First-principles data

C on Si's site with added F near the interface of nitrided SiO2 on the polar faces of 4H-SiC (interface 1 of nitrided SiO2 on Si-face 4H-SiC (0001), 0.7 Å into the 4H-SiC) was studied in HSE06 (remark: one site in one model; this method missed its lab check), where its C-13 Fermi contact hyperfine constant A_iso of the most spin-polarized atom, charge state 0 equals 88.5 MHz.